First-principles data

formula	space group	system	theory	remark	result
Al(N(CH3)2)Cl* decomposition to Al(N(CH3)2)* + Cl* on the aluminum-terminated (100) surface of NiAl	-	-	rev-vdW-DF2	this method missed its lab check	transition-state energy relative to the adsorbed reactant 0.50 eV
HZO (HfZrO4)	Pc, monoclinic	Sc_Hf center, polar orthorhombic phase, Hf and Zr on alternating (001) planes, +1 charge state, spin S = 1, ≈C1 symmetry	PBEsol on HSE06 geometries	a lower, rearranged state exists	net spin magnetization summed over all Hf sites -0.02 electrons; net spin magnetization summed over all O sites 2.08 electrons; net spin magnetization summed over all Sc sites -0.02 electrons; net spin magnetization summed over all Zr sites -0.04 electrons
oxygen interstitial near the heterointerface of an amorphous ZrO2 film on amorphous Al2O3	-	2.6 Å into amorphous Al2O3 from interface 2, bonded to 2 Al + 1 O at charge +2 and to 3 Al at charge -2, EF at the VBM of amorphous ZrO2, relative to O2 molecules	HISS	one site in one model; not checked against measurements	ΔHf (q = +2) -2.04 eV; ΔHf (q = +1) -0.08 eV; ΔHf (q = 0) 1.12 eV
intermediate of the gas-phase ligand exchange Nb((CH3)3CN)(N(CH3)2)3 + BCl3 → Nb((CH3)3CN)(N(CH3)2)2Cl + BCl2N(CH3)2	-	singlet, with both the reactant and the product bonds	ωB97X-D3(BJ)	-	boron–nitrogen distance for the bond that the reaction forms 1.53 Å; B-N Mayer bond order (bond formed by the reaction) 0.95